Zr₂NiAu₃Al₂ in P3m1, neutral carbon interstitial defect (Cᵢ), pure-element reservoirs, 32-atom supercell; SevenNet-0 (machine-learned potential); defect formation energy 1.02 eV
In₄P₃As(11-20) in P3m1, thickness t = 4.2 Å; HISS (remark: doubtful: it includes the strain energy of another functional's geometry); surface energy 0.54 J/m2
Pb2Sn2Se3Te in Amm2; r2SCAN meta-GGA; mean electron mass 0.23 m_e
famatinite-type Cu₃AsSe₄; HSEsol (remark: doubtful: the average over energy may be far from the value at the Fermi level itself, and can even change the other way); density of states within about 0.4 eV of the Fermi level 0.045 states/eV per atom
NbAu₂(001) in Cmcm, thickness t = 4.8 Å; DFT (PBEsol); work function 4.79 eV
B2 VRu in Pm-3m, chromium-on-vanadium substitution (Cr_V), 1/16 substitution; DFT (PBEsol); density of states within about 0.4 eV of the Fermi level 1.375 states/eV per atom; spin polarisation near the Fermi level 6.70 %; net spin moment of the cell 4.656 μB; largest spin moment on one atom 2.479 μB
CdZnTe2 in Pmc21, (110) surface, 11.5 Å film; PBEsol+D3(BJ); electron affinity 3.94 eV
TaRu₅Al₄ in P-1, neutral vacancy on the ruthenium sublattice (VRu) (next to 6 Al, 6 Ru and 2 Ta), pure-element reservoirs, 30-atom supercell; HSE06 hybrid DFT (remark: doubtful: it includes the strain energy of another functional's geometry); defect formation energy 2.59 eV
Al3B2As5 in Cm, neutral As vacancy (next to 1 B), 30-atom cell, from the pure elements; r2SCAN+rVV10 (remark: doubtful: it includes the strain energy of another functional's geometry); defect formation energy 3.60 eV
LaPdNiSb₂(100) in P4/nmm, thickness t = 9.1 Å; r2SCAN+rVV10; density of states within about 0.2 eV of the Fermi level 0.544 states/eV per atom
NiAgBi2 in P-3m1, (11-20) surface, 12.9 Å film; DFT-LDA; surface energy 0.97 J/m2
YRh₂Bi₂(010) in Pmmn, thickness t = 9.5 Å; DFT (PBEsol); work function 3.69 eV
Zr₂BiO₂(101) in I4/mmm, thickness t = 10.6 Å; r2SCAN meta-GGA; mean distance to the nearest neighbour 2.284 Å; distance between the film's outermost nuclei 9.052 Å; shortest distance between two atoms 1.987 Å
Cd₃Hg₂S₄Te(100) in Imm2, thickness t = 8.5 Å; DFT (PBEsol); surface energy 0.30 J/m2
Y2Ni2O7 in Fd-3m, N substituting for O (next to 2 Ni), 1 in 28; r2SCAN meta-GGA; lattice constant a 9.820 Å; mean distance from the doped site to its 2 nearest neighbours 1.841 Å; change in volume per atom 0.402 %
FeIr6Pt in P4/mmm, neutral Pt vacancy, 32-atom cell; DFT (PBEsol); density of states within about 0.4 eV of the Fermi level 1.186 states/eV per atom; spin polarisation near the Fermi level 12.45 %; largest spin moment on one atom 2.446 μB